RPBE//r2SCAN+rVV10 run on α-cristobalite SiO2(101) with 4.9 single silanols per nm², reaction O-H* + SiMe(OMe)3 + MeNH2 → O-SiMe(OMe)2* + MeOH + MeNH2 (first ligand exchange), 1.63 nm² cell (remark: not checked against measurements) finished: ΔE_coads, both molecules before reaction, negative if bound = -0.49 eV, energy of the separated products relative to the separated reactants = -0.12 eV, reaction energy from separated reactants to separated products at the most favorable site found = -0.22 eV, energy change on going from infinitely separated reactants to surface-bound products, before any desorb = 0.07 eV, ΔE_des of both gas products = -0.19 eV
r2SCAN+rVV10 run on β-Si3N4(0001) with 6.0 NH2 and 6.0 NH per nm², etch step (*N)2(*NH)SnF + HF(g) + H2O(g) → (*N)2SnF2···*NH2 + H2O(g) (HF adding across the Sn-N back bond (to *NH), with H2O as the proton's relay; Sn in place of the reacting Si atom), 1.50 nm² cell (remark: not checked against measurements) finished: E_coads (both molecules before reaction, negative when bound) = -1.52 eV